DFT results

r²SCAN predicts that SrB2C2 (space group I4/mcm) has a lattice constant a of 5.395 Å and a lattice constant c of 8.141 Å.